DFT results

Task: estimate the optB88-vdW//rev-vdW-DF2 result for an adlayer of atomic Br on Si-terminated C49-TiSi2(021) (axes a < c < b) (1.36 nm² cell) (remark: not checked against measurements; the surface itself rearranges).
Answer: average formation energy per adsorbate at a coverage of 8.8 nm⁻², relative to gas-phase Br2 -1.66 eV and average formation energy per adsorbate at a coverage of 9.6 nm⁻², relative to gas-phase Br2 -1.57 eV

Task: estimate the r²SCAN+rVV10//rev-vdW-DF2 result for EtCp-covered Ru(10-15) (periodic surface cell of 1.35 square nanometres) (remark: not checked against measurements; a forced packing, past saturation).
Answer: mean reaction energy per adsorbate for forming the adlayer from CH4(g) and H2(g), at 3.7 nm⁻² 6.05 eV and mean reaction energy per adsorbate for forming the adlayer from CH4(g) and H2(g), at 4.4 nm⁻² 6.63 eV